Calculated properties

non-crystalline HfO2 with 6.7 surface OH groups per square nanometer, reaction [C6H6O3P]* + HfCl4 → Cl* + [C6H6O3P]HfCl3* at a full inhibitor layer of phenylphosphonic acid (bound by PhPO3H2 + OH* → PC6H5O3* + H* + H2O; 3.3 per nm²), 1.19 nm² periodic slab, gas held at 10 Pa by transition-state theory on r2SCAN+rVV10 (remark: not checked against measurements; from a constrained structure, not a true saddle; in the adsorbed product the ligand only bridges to the surface; one patch of a glass that a learned potential made; the product can fall back, so it assumes a further step that takes 1 s; the top may be a constrained point on the way into the layer; the top of the way in, as none of the reaction's own was located; with estimated vibrations) → log10 of the net turnover frequency in s⁻¹ at 150 °C, neglecting competing reactions 0.7, log10 of the net turnover frequency in s⁻¹ at 250 °C, neglecting competing reactions -2.3, log10 of the net turnover frequency in s⁻¹ at 350 °C, neglecting competing reactions -4.3
bare TiN(100), reaction [C4H9S]* + InMe3 → Me* + [C4H9S]InMe2 (InMe3 = trimethylindium) at a full inhibitor layer of butanethiol (bound by BuSH → C4H9S* + ½ H2; 5.6 per nm²), 1.78 nm² cell, gas at 10 Pa by transition-state theory on rev-vdW-DF2//r2SCAN+rVV10 (remark: not checked against measurements; from a constrained structure, not a true saddle; in the adsorbed product the ligand only bridges to the surface; its electronic state is in doubt; other bonds change too; the constraint may raise the top; the reference layer relaxed to a lower form; with estimated vibrations) → log10 of the net turnover frequency in s⁻¹ at 150 °C, neglecting competing reactions -24.2, log10 of the net turnover frequency in s⁻¹ at 250 °C, neglecting competing reactions -19.8, log10 of the net turnover frequency in s⁻¹ at 350 °C, neglecting competing reactions -16.8
Mo(110) with a (2×1) array of threefold-coordinated O adatoms at a coverage of 0.5 ML, reaction MoCl5 → MoCl4* + Cl* at a full inhibitor layer of butanethiol (bound by BuSH → C4H9S* + ½ H2; 5.0 per nm²), less one molecule per cell,, 1.82 nm² periodic slab, gas held at 10 Pa by transition-state theory on rev-vdW-DF2//r2SCAN+rVV10 (remark: not checked against measurements; a product has no bond to the surface, and might desorb; an unconfirmed saddle; each molecule is taken to wait as the bound ion; the adsorbed precursor is ionized, so this holds only at about one per cell; the product can fall back, so it assumes a further step that takes 1 s; the reference layer relaxed to a lower form; with estimated vibrations) → log10 of the net turnover frequency in s⁻¹ at 250 °C, neglecting competing reactions -2.8, log10 of the net turnover frequency in s⁻¹ at 400 °C, neglecting competing reactions -5.2, log10 of the net turnover frequency in s⁻¹ at 550 °C, neglecting competing reactions -6.8
bare c-TaN(100) (distorted), reaction HfCl4 → HfCl4* (between the inhibitors) at a full inhibitor layer of 3-hexyne (bound by hexyne → C6H9* + ½ H2; 3.2 per nm²), less one molecule per cell,, 1.54 nm² periodic slab, gas held at 10 Pa by transition-state theory on optB88-vdW//r2SCAN+rVV10 (remark: not checked against measurements; from a constrained structure, not a true saddle; its electronic state is in doubt; the ideal slab's distortion is peculiar to this cell; the top may be a constrained point on the way into the layer; with estimated vibrations) → log10 of the net turnover frequency in s⁻¹ at 150 °C, neglecting competing reactions 2.6, log10 of the net turnover frequency in s⁻¹ at 250 °C, neglecting competing reactions 2.0, log10 of the net turnover frequency in s⁻¹ at 350 °C, neglecting competing reactions 1.6